Calculated properties

Hf2Zr2TiN5 (space group R-3m) by DFT (r2SCAN) → DOS within ~0.2 eV of E$_{F}$ 0.355 states/eV per atom
TiMoC (space group P3m1) by SevenNet-l3i5 (machine-learned potential) → minimum optical phonon frequency ω$_{min}$ at the Γ point (imaginary modes negative) 215.1 cm-1
In$_{2}$Al$_{3}$NSb$_{4}$ (space group R3m, no. 160) by PET-MAD-S 1.6 (machine-learned potential) (remark: without LO-TO splitting) → maximum zone-center phonon frequency (no LO-TO splitting) 711 cm-1
WMo2ReS8 (space group P3m1), +0.75% biaxial strain in the (0001) plane by PBE+D3(BJ) → ε$_{zz}$ (z normal to the (0001) plane) -0.338 %
Al2AsPO8 (space group P222), -1.6% biaxial strain in the (100) plane by PBE+D3(BJ) → conduction-band effective mass 0.66 m₀
VTa$_{2}$NbO$_{8}$ (space group Pmmm, no. 47) by DFT (r2SCAN) (remark: doubtful: it includes the strain energy of another functional's geometry) → E$_{form}$ -2.86 eV/atom
CaCdAsCl (space group P-6m2) by HSEsol → calculated direct gap E$_{g}$,dir 0.699 eV
Zr$_{2}$PtNiGe$_{2}$ (space group P$\bar{4}$m2, no. 115) by SevenNet-l3i5+D3(BJ) (machine-learned potential) → E$_{form}$ -0.88 eV/atom
CdTe, -3% biaxial strain in the (001) plane by PBE0 → calculated energy gap 2.03 eV [experiment: unstrained CdTe (zinc blende, F-43m): band gap 1.5 eV]
L21 TmAu$_{2}$In by PBE+U → magnetic moment per atom 0.36 μB/atom
BaTe$_{2}$ (space group I4/mcm, no. 140), +2% biaxial strain in the (001) plane by DFT (PBEsol) → directionally averaged hole effective mass (harmonic mean) 0.387 m₀, strain energy per atom 5.501 meV/atom, mean in-plane stress σ$_{∥}$ (positive = tensile) 1.186 GPa
PdIrGe (space group P63/mmc) by MACE-MPA-0 (machine-learned potential) → atomic volume 14.7 Å3/atom